DFT results

crystal, symmetry, case, theory, remark, surface energy [J/m2]
Ca2AuBi, "Fm-3m, cubic", "(110) surface, t_film = 7.9 Å", PET-MAD-S 1.6 (machine-learned potential), -, 0.58
YScAgCu, P4mm, "(110) surface, 11.9 Å film", HSEsol, doubtful: it includes the strain energy of another functional's geometry, 1.24